With r²SCAN+rVV10, we obtain for NiGe (111) covered by CuZn (110) a work of interfacial separation per unit area of 2.30 J m-2, a work of adhesion (limited to the metal's work of cohesion) of 2.30 J m-2, a contact angle θ of 65 ° and an interfacial spacing d of 1.95 Å. Calculations on HoNiSb (100) [F-43m] on a CaPtO3 (011) [Cmcm] substrate with r²SCAN+rVV10 with HSE06 band edges (remark: 4f levels left out) yield a VBO (HoNiSb relative to CaPtO3) of 1.80 eV and a CBO (HoNiSb relative to CaPtO3) of -0.89 eV. Calculations on BaTiO3 (11-20) [R3m] on an InGaSb2 (100) [P-4m2] [zincblende (110)] substrate with r²SCAN+rVV10 with HSE06 band edges yield a VBO (BaTiO3 relative to InGaSb2) of -2.86 eV and a CBO (BaTiO3 relative to InGaSb2) of 0.69 eV. Calculations on the interface of AgTaO3 with KTaO3 on a (001) KTaO3 substrate with a dielectric-dependent hybrid with spin–orbit coupling yield a VBO (AgTaO3 relative to KTaO3) of 0.693 eV, a theoretical band gap Eg of AgTaO3 of 3.232 eV and a theoretical band gap Eg of KTaO3 of 3.775 eV. With DFT (r2SCAN), we obtain for interstitial hydrogen segregated at the PtSi(110)/Si(111) interface (1.3×10¹⁴ atoms/cm²) (remark: another sort of site lies lower; a lone dopant may differ; an idealized interface; this method failed its lab check) a Schottky barrier height for electrons, φBn of 0.51 eV and a Schottky barrier height for holes of 0.26 eV. Calculations on an a-Be0.8Hf0.2O1.2 gate dielectric on GaN with dielectric-dependent PBE0 (remark: a learned potential made the glass) yield a theoretical insulator band gap of 7.415 eV. Calculations on the interface of BaxPb1−xHfO3 (x = 0.5) with CaZrO3 on a (001) Sr0.5Ca0.5ZrO3 substrate with a dielectric-dependent hybrid with spin–orbit coupling yield a VBO (Ba0.5Pb0.5HfO3 relative to CaZrO3) of 0.831 eV, a theoretical band gap Eg of Ba0.5Pb0.5HfO3 of 4.020 eV and a theoretical band gap Eg of CaZrO3 of 6.080 eV. With DFT (r2SCAN), we obtain for the AlGaN2 (10-10)/ScB2 interface an areal energy density of the interface of 1.35 J m-2. With r²SCAN with HSE06 band edges, we obtain for the InAlP2 (001)/Ni2In interface (remark: this method failed its lab check) an electron injection barrier of 1.24 eV and a hole injection barrier of 0.99 eV. Calculations on the CdS (10-10)/La3In interface with r²SCAN with HSE06 band edges (remark: this method failed its lab check) yield an electron injection barrier of -0.15 eV and a hole injection barrier of 2.31 eV. With DFT (r2SCAN), we obtain for the 4H-SiC (0001)/Hf2Ga3 interface an areal energy density of the interface of 1.60 J m-2. With hybrid DFT (HSE06), we obtain for P in place of Si at the interface of Ti3SiC2(0001) on 4H-SiC(0001) (3.05×10¹⁴ per cm²) (remark: carriers limit the shift; an idealized interface; the same calculation in r2SCAN failed its lab check on Si and Ge) a dopant-induced shift of the electron Schottky barrier of -0.66 eV. With r²SCAN+rVV10 with HSE06 band edges, we obtain for AgInS2 (110) [I-42d] on a MgGeAs2 (110) [I-42d] substrate (remark: not checked against measurements) a VBO (AgInS2 relative to MgGeAs2) of -0.66 eV and a CBO (AgInS2 relative to MgGeAs2) of -0.72 eV. Calculations on the GaN (10-10)/NbAl3 interface with r²SCAN with HSE06 band edges (remark: this method failed its lab check) yield an electron injection barrier of 0.85 eV and a hole injection barrier of 2.31 eV. Calculations on P63/mmc MoSe2(0001) on Fm-3m CeO2(111) with r²SCAN+rVV10 with HSE06 band edges yield a VBO (MoSe2 relative to CeO2) of 1.79 eV and a CBO (MoSe2 relative to CeO2) of -0.28 eV. With r²SCAN with hybrid band edges, we obtain for an a-Zr0.7Si0.3O1.71N0.19 gate dielectric on 4H-SiC (remark: a learned potential made the glass) a hole injection barrier of 1.823 eV. Calculations on Cu3Al (001) [Pmmn] on MoO3 (100) [Pnma] with r²SCAN+rVV10 with HSE06 band edges (remark: this method failed a lab check: a barrier's change between two metals on one substrate) yield an electron injection barrier of 0.20 eV and a hole injection barrier of 3.00 eV. Calculations on TiNiSn (100) [F-43m] on an AgGaS2 (101) [I-42d] substrate with r²SCAN+rVV10 with HSE06 band edges yield a VBO (TiNiSn relative to AgGaS2) of 0.84 eV and a CBO (TiNiSn relative to AgGaS2) of -0.84 eV. With r²SCAN+rVV10 with HSE06 band edges, we obtain for ML PbI2 supported on Mo (110) (remark: the sheet didn't stay whole; this method failed a lab check: a barrier's change between two contacts, against spectra) a hole injection barrier of 1.657 eV. Calculations on C (0001) [P63/mmc] on a RbF (100) [Fm-3m] substrate with r²SCAN+rVV10 (remark: this method failed a lab check: work of separation) yield an interface separation energy of 0.27 J m-2. With r²SCAN+rVV10, we obtain for Bi2MoO6 (100) [Pca21] on a La2Si2O7 (011) [P21/c] substrate an interface separation energy of 1.22 J m-2, a smallest cross-interface atomic separation of 2.10 Å and a potential step due to the interface dipole of 1.80 eV. With r²SCAN with hybrid band edges, we obtain for amorphous Al0.7Y0.3O1.5 on GaN (remark: a learned potential made the glass; this method failed a lab check: barrier for electrons) an electron injection barrier of 2.044 eV. With DFT (r2SCAN), we obtain for a-ZrO2 with a crystalline Hf3TaC4 metal gate (remark: a learned potential made the glass) an electrode work function (WF) after interface cleavage of 3.336 eV and a work of separation W_sep without relaxation of 2.164 J m-2. Calculations on Pnma Cd2GeAs4(001) on Fm-3m ScN(100) with r²SCAN+rVV10 yield an interface separation energy of 0.54 J m-2, a smallest cross-interface atomic separation of 2.42 Å and a potential step due to the interface dipole of 1.15 eV.